1. SiH<sub>2</sub>I<sub>2</sub> on Si(100)-(2×1) bearing a NH<sub>2</sub>–H pair on every dimer in the same-side (non-alternating) arrangement along the row, molecular adsorbate, areal density 0.85 nm⁻²: r²SCAN+rVV10 (remark: not checked against measurements; at best metastable, as a reacted form is lower in r2SCAN+rVV10) binding energy to the surface (negative if bound) -0.57 eV
2. Mo(CO)6 on GaN(0001), top Ga atoms three-quarters OH-terminated and one-quarter H2O-terminated, intact molecule, surface coverage 0.95 nm^-2: ωB97M-V//r²SCAN+rVV10 (remark: not checked against measurements; the slab has an unscreened polarization field; the surface is metastable, as it has a lower form) binding energy to the surface (negative if bound) -0.44 eV
3. HCOOH on Ru(0001) with 5.9 preadsorbed O atoms per nm², A = 1.02 nm²: optB88-vdW//rev-vdW-DF2 (remark: the same calculation in rev-vdW-DF2 missed its lab check on clean surfaces) ΔE<sub>ads</sub> (negative for stable adsorption) -1.05 eV, ΔΔE_ads vs. clean surface (positive = weaker binding) -0.18 eV
4. TaCl<sub>5</sub>/θ-TaN(0001), bare Ta termination, molecular adsorbate, areal density 1.12 nm⁻²: rev-vdW-DF2 (remark: the same calculation in r2SCAN+rVV10 missed its lab check; partly dissociated, with a bond stretched by over 18%; the surface is metastable, as it has a lower form; at best metastable, as a reacted form is lower in r2SCAN+rVV10) binding energy to the surface (negative if bound) -4.78 eV
5. AlH3(N(CH3)3) adsorbed on Ir(111) precovered with 3.1 acac per nm², 1.61 nm² cell, acac: acetylacetonate: optB88-vdW//rev-vdW-DF2 (remark: the same calculation in rev-vdW-DF2 missed its lab check on clean surfaces; a bond is so stretched that an adsorbate may be little more than its pieces; the layer rearranges into a higher form than its reference, and a lower one may exist; an adsorbed state may be short-lived; it may split as it lands; the layer has a lower arrangement that the search missed; the search may have missed a lower arrangement of the layer) ΔE<sub>ads</sub> (negative for stable adsorption) -3.33 eV
6. Al(CH<sub>3</sub>)<sub>3</sub> on Al-terminated RuAl(100) with 1.9 preadsorbed PF<sub>3</sub> per nm², A = 1.07 nm²: rev-vdW-DF2 (remark: this method missed its lab check on clean surfaces; an adsorbed state may be short-lived) ΔE<sub>ads</sub> (negative for stable adsorption) -1.74 eV, ΔΔE_ads vs. clean surface (positive = weaker binding) -0.25 eV
7. GaEt3 adsorbed on fluorinated bixbyite Y2O3(111), with 3.1 bridging F per nm², coverage 0.52 per nm², intact: r²SCAN+rVV10 (remark: not checked against measurements) binding energy to the surface (negative if bound) -1.98 eV
8. HNMe2 adsorbed on AlN(10-10), with one F on each top Al and one H on each top N, molecular adsorbate, areal density 1.08 nm⁻²: HSE06-D3//r²SCAN+rVV10 (remark: not checked against measurements) binding energy to the surface (negative if bound) -0.87 eV
9. Mo(N(CH<sub>3</sub>)<sub>2</sub>)4 adsorbed on the Mo(110) surface carrying 14.3 preadsorbed Zn atoms per nm², A = 1.75 nm²: optB88-vdW//rev-vdW-DF2 (remark: the same calculation in rev-vdW-DF2 missed its lab check on clean surfaces) ΔE<sub>ads</sub> (negative for stable adsorption) -1.14 eV
10. NiCp(NO) adsorbed on Al/Ni-terminated NiAl(110) precovered with 12.8 Al per nm², A = 0.94 nm²: rev-vdW-DF2 (remark: this method missed its lab check on clean surfaces; the surface itself rearranges) ΔE<sub>ads</sub> (negative for stable adsorption) -3.30 eV
11. AlClI<sub>2</sub> on the (101) face of Al/Cu-terminated θ-CuAl<sub>2</sub>: r²SCAN+rVV10//rev-vdW-DF2 (remark: the same calculation in rev-vdW-DF2 missed its lab check; some starts fell apart, so it may be short-lived) ΔE<sub>ads</sub> (negative for stable adsorption) -2.10 eV, formation energy taking Al(s), HCl(g), HI(g) and H<sub>2</sub>(g) as the reference states -5.03 eV
12. ZnEt2 adsorbed on fluorinated anatase TiO2(001), with 4.7 terminal F per nm², molecular adsorbate, areal density 0.78 nm⁻²: HSE06-D3//r²SCAN+rVV10 (remark: not checked against measurements; the real surface's reconstruction is left out) binding energy to the surface (negative if bound) -0.70 eV